DFT-HSE06 run on ordered CdS0.5Se0.5 (P3m1), arsenic atom occupying a selenium lattice site (As_Se), 1 in 9 finished: calculated largest energy gap near the Fermi level = 0.907 eV, highest spin moment of any atom = 0.248 Bohr magnetons
rSCAN run on HfTiO4 (P21212), (010) surface, 5.1 Å film finished: ionisation energy = 7.1 eV
DFT-PBEsol run on ordered In0.5Ga0.5S (Pmn21) finished: polycrystalline longitudinal sound velocity = 3.779 km s⁻¹, transverse elastic wave velocity in the polycrystal = 2.284 km s⁻¹, ΘD (elastic) = 271.1 K
DFT-PBEsol run on LaNi2Si2, (100)-oriented film, about 8 Å thick (on the ordered crystal's own axes) finished: WF = 3.8 eV
DFT-PBE run on Ca2MgPtPd(1 0 0) slab (Imm2), 8.7 Å film finished: calculated band gap Eg = 0.0 eV
DFT (LDA) run on graphite (carbon) (P63/mmc), 2D form, 2 layers (remark: without LO-TO splitting) finished: ω_max(Γ) = 1611 cm^-1
DFT-PBE run on LiGaVS4 (Imma) finished: near-Fermi-level density of states (DOS, window half-width ≈ 0.4 eV) = 0.446 states/eV per atom, spin polarization near the Fermi level = 73.54 %, highest spin moment of any atom = 1.027 Bohr magnetons
DFT-r2SCAN run on Pb6SSe3Te2 (P3m1), antimony atom occupying a lead lattice site (Sb_Pb) (site 6 of 6), 1 in 18 finished: calculated largest energy gap near the Fermi level = 0.544 eV, calculated occupied-unoccupied gap = 0.000 eV
DFT-PBE run on ordered Si1.25Ge1.75N4 (P1), carbon atom occupying a nitrogen lattice site (C_N) (site 10 of 16), 1 in 16 finished: net spin magnetic moment per cell = 1 Bohr magnetons, highest spin moment of any atom = 0.411 Bohr magnetons
HSE06@PBE run on Ge5Si (Imm2), (010) surface, 12.1 Å film, hydrogen-capped finished: electron affinity = 3.5 eV
DFT-PBEsol run on In2AlN3(1 0 0) slab (Cmc21), 10.2 Å film finished: electron affinity = 4.4 eV
MACE-MPA-0 (machine-learned potential) run on ordered SnS0.5Se0.5Te (P3m1), bismuth atom occupying a tellurium lattice site (Bi_Te) (site 1 of 2), 1 in 8 (remark: doubtful: it includes the strain energy of another functional's geometry) finished: energy of substitution = 0.3 eV